First-principles data

| Crystal | Symmetry | Case | Theory | Remark | Result |
|---|---|---|---|---|---|
| tetragonal rutile tin(IV) oxide | - | Cl_{O}, q = +1 | PBEsol (partly with r2SCAN force constants) + T-matrix | not checked against measurements; the defect's scattering is probably a little low; a charged defect's resonance can depend on the cell's size | lowest resonant phonon-scattering frequency, sharp or broad, from the scattering phase shifts 2.2 THz |
| gaseous BMe2(tBu) | - | name: (tert-butyl)dimethylborane | ωB97M-V//ωB97X-D3(BJ) | - | vertical ionization potential 9.72 eV; adiabatic ionisation energy 8.70 eV |
| Al7BN8 | Cm, #8 | Li_{i}, alloy with ordered site occupancies | DFT (r2SCAN) | this charge state isn't settled | net atomic charge of Li from Bader analysis, defect charge state -1 0.85 e |
| surface reaction CH3CHC_ads → CH2CHC_ads + H_ads on Ti5Si3(0001), Si/Ti termination | - | - | RPBE//rev-vdW-DF2 | the program warned about an electronic state; the barrier may be too low, as DFT didn't follow the whole path | reaction barrier measured from the adsorbed reactant 0.69 eV |
| wurtzite zinc monoxide | - | (Cu_{Zn}–Na_{Zn}) defect complex, q = -1, point group Cs | HSE06 at r2SCAN's lattice | - | mean Na–O distance (defect Na to 4 O neighbours) 2.192 Å |
| cubic gallium monophosphide | - | (O_{P}–O_{P}) defect complex, charge -2, C1 symmetry, local vibrational mode: the 5th highest of 5, in a phonon gap | DFT (r2SCAN) | its lab check passed, but had no case like this; the cell may be too small | ν_harm 263 1/cm |
| argutite (germanium oxide) | - | Tc_{Ge}, charge +2, spin 1/2, about D2h symmetry, nucleus: O with 1 Tc at 1.88 Å and 2 Ge at 1.92 to 1.99 Å, 1.88 Å from the atom with the most spin, mean of 4 alike | PBEsol on HSE06 geometries | - | isotropic part of the ¹⁷O hyperfine tensor -0.10 MHz; axial component of the ¹⁷O hyperfine tensor, (A∥ − A_iso)/2 -5.68 MHz; ¹⁷O quadrupole coupling constant 2.58 MHz; N↑ − N↓ in the atom's Voronoi cell 0.032 electrons |
| single Pd adatom at a close-packed step of Au(100) | - | - | r2SCAN+rVV10 | this method missed its lab check on barriers | Ea for hopping on the upper terrace 0.917 eV; barrier to adatom hopping along the ascending step edge, on the lower terrace side 0.514 eV; hopping barrier for interlayer transport down the step, measured from the upper-edge site 1.174 eV; Ehrlich–Schwöbel barrier via hopping (saddle-point energy at the step minus that on the terrace) 0.211 eV; downhill exchange barrier at the step, from the upper edge 0.483 eV; EES (exchange), descent saddle relative to terrace saddle -0.479 eV |
| hafnon (hafnium(IV) silicate) | - | Ni_{Hf}, charge 0, spin 1, about C1 symmetry, nucleus: Ni with 6 O at 2.02 to 2.21 Å, part of the defect and with the most spin | hybrid DFT (HSE06) | transition-metal guests' couplings missed their lab check; much of the isotropic part may be the PAW potential's error; the orbital term is left out, and may be large | ⁶¹Ni A-tensor principal value (smallest in magnitude) 67.7 MHz; intermediate-magnitude principal value of the ⁶¹Ni hyperfine tensor 72.2 MHz; largest-magnitude principal value of the ⁶¹Ni hyperfine tensor 79.1 MHz; core-polarisation contribution to a_iso(⁶¹Ni) 89.2 MHz |
| amorphous In-Ga-Zn oxide (In:Ga:Zn = 3:1:1) | - | Zn atom (bonded to 4 O at 1.88 to 2.13 Å), defect-free, quenched sample 8 | HSE06 on r2SCAN geometries | such values missed their lab check; a learned potential made the glass; the sign means little, as η is near 1 | QCC C_Q for Zn-67 27.4 MHz |
| reaction Cu(acac)2* → Cu(acac)* + acac* on Al-terminated θ-CuAl2(001) precovered with 1.1 acac per nm² | - | 1.83 nm² cell, acac: acetylacetonate | harmonic transition-state theory on RPBE//rev-vdW-DF2 | it may split as it lands; the saddle has no imaginary mode on a rigid slab; may be too fast, as any rise to the separated fragments isn't counted | log₁₀ of the forward rate constant kf (s⁻¹) at 200 °C 12.2; log₁₀ of the forward rate constant kf (s⁻¹) at 300 °C 12.2; log₁₀ of the forward rate constant kf (s⁻¹) at 400 °C 12.3 |
| the aqueous cleavage of the Si-Si bond of SiF3-SiH2OH (a cluster model of silicon) by F⁻ | - | 3 further explicit waters, etchant at 1 mol/L, associative path | DLPNO-CCSD(T)/CBS//B3LYP-D4 plus ωB97M-V/SMD solvation | this method missed its lab check | relative free energy of the product complex (PC) at 25 °C, with the sum of the isolated reactants set to zero -153.2 kJ/mol |
| amorphous Ga-Zn oxide (Ga:Zn = 5:1) | - | O atom (bonded to 2 Ga and 1 Zn at 1.84 to 2.11 Å), defect-free, quenched sample 4 | DFT (r2SCAN) | such values missed their lab check; a learned potential made the glass | ¹⁷O quadrupole coupling C_Q (eQV_zz/h) 3.78 MHz; quadrupolar asymmetry 0.47 |
| reaction Ir(CH2CHCHCH2)(Cp)* → Ir(cyclo[CCHCHCHCH])(CH2CHCHCH2)* + H* on Ir(211) precovered with 7.7 NH per nm² | - | in-plane cell area 1.82 nm² | harmonic transition-state theory on RPBE//rev-vdW-DF2 | may be too fast, as any rise to the separated fragments isn't counted; the reactant is unbound in this method, so this means little | log₁₀ of the forward rate constant kf (s⁻¹) at 200 °C -0.6; log₁₀ of the forward rate constant kf (s⁻¹) at 300 °C 1.7; log₁₀ of the forward rate constant kf (s⁻¹) at 400 °C 3.4 |
| the reactant complex of the gas-phase abstraction RuCl4 + CH3 → RuCl3 + CH3Cl | - | doublet | ωB97X-D3(BJ) | - | length of the additional Ru-C bond between the two reactants 2.01 Å; Mayer bond order of the additional Ru–C bond between the two reactants 1.03; sum of Hirshfeld charges on the atoms of the first reactant -0.07 e; Nα − Nβ on the first reactant fragment 1.03 |
| amorphous La2Si2O7 | - | reaction Si-O + H2S → Si-SH + H-O of one molecule with one Si-O bond, at one 1.61 Å bond picked for a low transition state, with the attacked Si bonded to 4 O, and the leaving O to 1 Si and 2 La at angles of 99° and 109° to the bond | r2SCAN+rVV10 | a learned potential made the glass; the attacked bond doesn't fully break | computed Eg(Γ) at the transition state 4.37 eV; computed product-state energy gap of the cell at the Gamma point 4.06 eV |
| adsorbed SiN(CH3)2 on the mixed Ru/Si-terminated (110) surface of CsCl-type RuSi with a precoverage of 14.4 Si atoms per nm² | - | in-plane cell area 0.97 nm² | RPBE//rev-vdW-DF2 | the same calculation in rev-vdW-DF2 missed its lab check on clean surfaces; the surface itself rearranges | formation energy relative to CH4(g), NH3(g), SiH4(g) and H2(g) 2.27 eV; ΔE_ads relative to the clean surface (positive = weaker adsorption) 0.87 eV |
| bare Ti(0001) | - | surface Ti atom (bonded to H and 9 Ti, and to C of the adsorbate; 0.1 Å above the adsorbate-free surface's top heavy atom) beside reacted SiMe3(NMe2) (split into C5H14NSi (on Ti) and H (on Ti)), coverage 0.84 per nm² | RPBE ΔSCF on r2SCAN+rVV10 geometries | its lab check passed, but had no case like this; other products may be lower | Ti 2p3/2 BE (vs. EF, one-point calibration to experiment) 453.79 eV; Ti 2p3/2 CLS relative to the substrate component 0.05 eV |
| CoSi | P213 | randomly placed B atoms on Si sites, 12.0 per 100 lattice sites, or 24% of the Si sites, begun with parallel moments | r2SCAN on PBEsol geometries | this functional tends to overestimate metals' moments | Fermi-level DOS per atom 0.29 states/(eV atom) |
| hydrolysis of the Hf–O bond in the HfO2 cluster model Hf(OH)3-OHf(OH)3 by H2O in aqueous solution | - | hydrolyzed in pure water, 2 more waters included explicitly | ωB97M-V/C-PCM//B3LYP-D4 | this method missed its lab check; the metal has fewer neighbors than in many solids, so may react far more easily than its film; the metal may hold too few waters; ωB97M-V's barriers on metals are below measured ones; forms with a further bridge, which can be much lower, were left out | maximum Gibbs energy rise from the reactants or any minimum to a later transition state at 25 °C 73.2 kJ/mol; lg(k/s⁻¹) per bond from Eyring theory in pure H2O at 25 °C 0.0 |
| bare Co(0001) surface | - | surface Co atom (bonded to 9 Co, and to C and O of the adsorbate; 0.1 Å above the adsorbate-free surface's top heavy atom) beside intact adsorbed butanal, surface coverage 1.19 nm⁻² | PBEsol ΔSCF on r2SCAN+rVV10 geometries | its lab check passed, but had no case like this; about the mean of a spin-split line | Co 2p3/2 CLS relative to the substrate component -0.02 eV |
| MoN | Pnma | Cr migration by the vacancy mechanism, on Mo's site, paired with a vacancy of Mo, axes b < c < a | PBEsol on r2SCAN geometries | not checked against measurements; the perfect host can distort, which makes this less sure | vacancy–solute binding energy, positive for attraction -0.05 eV |
| 3rd TS for Si-O cleavage with HF2⁻(aq) as the etching species and the SiF3-OSi(OH)3 cluster standing in for SiO2 | - | 1 further explicit water, etchant at 1 mol/L, associative path; at this point: H transfer | ωB97M-V/SMD//B3LYP-D4 | - | Si-O WBO (bond to leaving group) 0.53; IAO partial charge of the central Si 1.99 e; IAO partial charge of the leaving oxygen atom -1.04 e |
| Ta3N5 glass | - | reaction Ta-N + NH3 → Ta-NH2 + H-N of one molecule with one Ta-N bond, average of 3 typical bonds | r2SCAN+rVV10 | this method missed its lab check on reaction energies; a learned potential made the glass; the search is unsure in glasses with a metal; at some sites the attacked bond doesn't fully break; at some sites the search may have missed a lower form | net reaction energy E_rxn (reference: molecule in vacuum and empty glass matrix, negative values favorable) 1.39 eV |
| amorphous In-Ga-Zn oxide (In:Ga:Zn = 1:2:1) | - | Zn atom (bonded to 5 O; 3.26 Å from the defect) at an O vacancy (charge +2; the missing O was bonded to 1 In, 1 Ga and 1 Zn; nearest metals Zn at 2.5 Å, In at 2.8 Å, Ga at 2.9 Å, Ga at 3.2 Å and Zn at 3.3 Å) | DFT (r2SCAN) | such values missed their lab check; a learned potential made the glass | QCC C_Q for Zn-67 21.7 MHz; quadrupolar asymmetry 0.48 |
| α-gallia | - | vanadium-for-Ga substitution | hybrid DFT (HSE06) | - | shortest V–O bond length, q = -1 2.06 Å; V off-site displacement, q = -1 0.05 Å |
| tungsten silicide (WSi2) | I4/mmm, #139 | unsupported 1.14-nm-thick nanosheet with (110) faces, made, 5 atomic planes, ordered array of 5.6 O adatoms per nm² on the upper surface, at 300 K, current flow in the [1-10] direction | PBEsol + non-self-consistent spin-orbit coupling on rescaled r2SCAN geometries | not checked against measurements | ballistic-limit G/W 5.03 G₀/nm; specific ballistic conductance Gb/A 0.344 ×10¹⁵ S/m²; ratio of ballistic conductance per cross-sectional area to that of the bulk 2.60; ratio of electrical conductivity to that of the bulk for a common constant relaxation time 0.982; ballistic conductance normalized to the clean-film value in the same crystallographic direction 0.804 |
| amorphous In-Ga oxide (In:Ga = 2:1) | - | In atom (bonded to 6 O; 2.96 Å from the defect) at an O vacancy holding two H (charge 0; as two H on metals; the missing O was bonded to 1 In and 2 Ga; nearest metals Ga at 1.9 Å, Ga at 2.0 Å, In at 2.5 Å, In at 3.1 Å and In at 3.3 Å) | DFT (r2SCAN) | such values missed their lab check, which had only other elements; a learned potential made the glass | ¹¹⁵In quadrupolar coupling constant C_Q 188 MHz; quadrupolar asymmetry 0.23 |
| gaseous IrCp(chd) | - | name: (1,3-cyclohexadiene)(cyclopentadienyl)iridium | binary-encounter-Bethe (BEB) theory on G0W0 levels//ωB97X-D3(BJ) | not checked against measurements | electron-impact TICS at 50 eV 35.4 Å²; electron-impact TICS at 70 eV 36.7 Å²; electron-impact TICS at 100 eV 35.3 Å²; electron-impact TICS at 200 eV 27.6 Å²; electron-impact TICS at 500 eV 16.0 Å²; electron-impact TICS at 1000 eV 9.68 Å² |
| gaseous AuO | - | name: gold monoxide | binary-encounter-Bethe (BEB) theory on G0W0 levels//ωB97X-D3(BJ) | not checked against measurements | k_ion (Maxwellian electrons, kBT = 2 eV) 2.1e-16 m³/s; k_ion (Maxwellian electrons, kBT = 3 eV) 1.8e-15 m³/s; k_ion (Maxwellian electrons, kBT = 5 eV) 1.2e-14 m³/s; k_ion (Maxwellian electrons, kBT = 10 eV) 5.8e-14 m³/s |
| amorphous In-Ga-Zn oxide (In:Ga:Zn = 1:3:6) | - | H atom (neighbours Ga at 1.64 Å (which has 4 O), Zn at 1.78 Å (4 O); nearest O at 2.44 and 2.47 Å) at an O vacancy holding one H (charge 0; as H on metal; the missing O was bonded to 1 Ga and 3 Zn; nearest metals Zn at 1.5 Å, Ga at 2.0 Å, Zn at 2.5 Å, Ga at 3.1 Å and Zn at 3.1 Å) | HSE06 on r2SCAN geometries | a learned potential made the glass; this form is never the stable one in HSE06 | local s spin magnetization inside the PAW sphere 0.003 electrons |
| a-GaZnO (Ga:Zn = 1:1) | - | O atom (bonded to 1 Ga and 2 Zn; 3.24 Å from the defect) at an O vacancy holding two H (charge +2; as one H on metal and a hydroxyl; the missing O was bonded to 2 Ga and 1 Zn; nearest metals Zn at 1.7 Å, Ga at 1.8 Å, Ga at 3.0 Å, Ga at 3.1 Å and Ga at 3.6 Å) | DFT (r2SCAN) | such values missed their lab check; a learned potential made the glass; includes a lasting rearrangement of the glass | ¹⁷O quadrupole coupling C_Q (eQV_zz/h) -3.58 MHz; quadrupolar asymmetry 0.88 |